intermetallic Ir2Rh (I41/amd, No. 141), (001) surface plane, 22.9 Å film / optB86b-vdW (remark: doubtful: it includes the strain energy of another functional's geometry) / specific surface energy: 3.13 J/m2